Simulation summary

When a (010) slab of Pd₃Au₂Al in Cmmm (18.6 Å thick film) is calculated with DFT-PBEsol, the average DOS within approximately ±0.2 eV of the Fermi level is 0.296 states/eV per atom.
When a (010) slab of TiNiCu₂ in P2₁/m (3.8 Å thick film) is calculated with DFT-PBEsol, the average DOS within approximately ±0.2 eV of the Fermi level is 0.680 states/eV per atom.
When a (10-10) film of Mg3Ir2PdIn3 (about 13 Å thick (on the ordered crystal's own axes), with Ga for the outermost In) is calculated with DFT-PBEsol, the average DOS within approximately ±0.2 eV of the Fermi level is 0.393 states/eV per atom.
We ran vdW-DF3-opt2 on a 2D sheet of Nb₇S₁₂ in C2/m (number of layers: 2) and found that its average DOS within approximately ±0.2 eV of the Fermi level is 0.564 states/eV per atom.
We ran DFT (r2SCAN) on a (101)-oriented film of Ta₃WMn₂ (film thickness ~12 Å, {310}-oriented with respect to the parent cubic axes, Co in place of the outermost Mn) (remark: doubtful: a missing or small moment may come from starting with too little spin, or none) and found that its average DOS within approximately ±0.2 eV of the Fermi level is 0.731 states/eV per atom.
We ran DFT-PBEsol on a (110) slab of NbW in P4/nmm (11.2 Å thick film) and found that its average DOS within approximately ±0.2 eV of the Fermi level is 1.286 states/eV per atom.
When Ta₃Ru₂Al in P4/mmm is calculated with OFR2, the average DOS within approximately ±0.2 eV of the Fermi level is 0.656 states/eV per atom.
When a (112̄0) slab of ZrNbAlC in P6̄m2 (6.3 Å thick film) is calculated with r²SCAN+rVV10, the average DOS within approximately ±0.2 eV of the Fermi level is 0.588 states/eV per atom.